First-principles data

[HSE06+D3(BJ)] Sn2SSe3 in P3m1, neutral S vacancy (site 1 of 2), 36-atom cell, from the pure elements (remark: doubtful: it includes the strain energy of another functional's geometry): E_form = 1.7 eV
[DFT (r2SCAN)] cubic YScIrNi in F-43m, neutral Ir antisite on the Ni site (Ir_Ni), 32-atom cell, from the pure elements: E_form = -1.0 eV
[mBEEF] monoclinic MnAt2 in C2/m, neutral interstitial Mn (Mn_i), 36-atom cell, Mn-rich (remark: doubtful: it includes the strain energy of another functional's geometry): E_form = 2.5 eV
[DFT (PBEsol)] LiMnAsO5 in P-1, neutral As-on-Mn antisite (site 1 of 2), 32-atom cell, from the pure elements (remark: doubtful: two programs disagree under PBEsol): E_form = 1.7 eV
[hybrid DFT (HSE06)] trigonal Sr2Cu3Al6 in P31m, neutral N in an interstitial position (N_i), 33-atom cell, from the pure elements (remark: doubtful: it includes the strain energy of another functional's geometry): E_form = -1.0 eV
[DFT (r2SCAN)] orthorhombic TlIn4I5 in Immm, neutral interstitial In (In_i), 30-atom cell, from the pure elements (remark: doubtful: the cells may differ in a second way, such as a distortion that only some of them made, so their differences needn't come from the stated change): E_form = 1.1 eV
[BEEF-vdW] triclinic ScSbSe2Te in P1, neutral Sc vacancy (V_Sc) (next to 3 Se and 3 Te), 30-atom cell, from the pure elements (remark: doubtful: it includes the strain energy of another functional's geometry): E_form = 4.0 eV
[BEEF-vdW] La3InSn3 in P-1, neutral La vacancy (8-fold site), 28-atom cell, from the pure elements (remark: doubtful: it includes the strain energy of another functional's geometry): E_form = 2.5 eV
[DFT (PBEsol)] tetragonal CsO2 in I4/mmm, neutral O vacancy (V_O), 24-atom cell, Cs-rich: E_form = 0.5 eV
[hybrid DFT (HSE06)] tetragonal LaY2InO in P4/mmm, neutral O vacancy (V_O), 30-atom cell, from the pure elements (remark: doubtful: it includes the strain energy of another functional's geometry): E_form = 6.2 eV
[MACE-MPA-0 (machine-learned potential)] tetragonal Ba4PtPd2 in I-42d, neutral Pd vacancy (V_Pd), 28-atom cell, from the pure elements: E_form = 0.9 eV
[r2SCAN+rVV10] Pb2Sn3HgTe6 in P-1, neutral Te vacancy (next to 2 Hg, 1 Pb and 3 Sn), 36-atom cell, from the pure elements (remark: doubtful: it includes the strain energy of another functional's geometry): E_form = 0.7 eV
[optB88-vdW] NbWMo2Se8 in Imm2, neutral Mo-on-Se antisite (site 4 of 4), 24-atom cell, from the pure elements (remark: doubtful: it includes the strain energy of another functional's geometry): E_form = 3.5 eV
[DFT (PBEsol)] tetragonal TaNbCo3Al3 in P4mm, neutral Ta antisite on the Nb site (Ta_Nb), 32-atom cell, from the pure elements: E_form = 0.2 eV
[DFT (PBEsol)] orthorhombic Ba2HgS3 in Pnma, neutral S vacancy (V_S) (site 3 of 3), 48-atom cell, from the pure elements: E_form = 1.7 eV
[MACE-MPA-0 (machine-learned potential)] monoclinic TaPtTe5 in P2_1/m, neutral Te vacancy (V_Te) (2-fold site), 28-atom cell, from the pure elements (remark: doubtful: it includes the strain energy of another functional's geometry): E_form = 1.1 eV
[DFT (PBEsol)] rhombohedral La2RuZn3 in R-3m, neutral Zn antisite on the La site (Zn_La), 24-atom cell, from the pure elements: E_form = 0.6 eV
[PET-OMAD-S (machine-learned potential)] trigonal Y3RuGa3Ge2 in P31m, neutral Ge antisite on the Ga site (Ge_Ga), 27-atom cell, from the pure elements: E_form = 0.1 eV
[hybrid DFT (HSE06)] orthorhombic Ti2Rh in Cmcm, neutral Ti vacancy (V_Ti) (next to 4 Rh and 10 Ti), 36-atom cell, Ti-rich (remark: doubtful: it includes the strain energy of another functional's geometry): E_form = 2.2 eV
[rVV10] hexagonal W3MoS2Se6 in P-6m2, neutral interstitial Mo (Mo_i), 36-atom cell, from the pure elements: E_form = 3.2 eV
[PET-MAD-S 1.6 (machine-learned potential)] tetragonal TiCu5In2 in P4/mmm, neutral Cu vacancy (V_Cu) (8-fold site), 32-atom cell, from the pure elements: E_form = 0.5 eV
[OFR2] tetragonal BaMg2LaCo in P4/mmm, neutral Mg vacancy (V_Mg), 30-atom cell, from the pure elements (remark: doubtful: it includes the strain energy of another functional's geometry): E_form = 1.4 eV
[hybrid DFT (HSE06)] BaZn3Ga4 in P4/mmm, neutral Ga vacancy, 32-atom cell, from the pure elements (remark: doubtful: it includes the strain energy of another functional's geometry): E_form = 1.0 eV
[SOGGA] Ca5P3H in P63/mcm, neutral Ca interstitial, 36-atom cell, from the pure elements (remark: doubtful: it includes the strain energy of another functional's geometry): E_form = 2.5 eV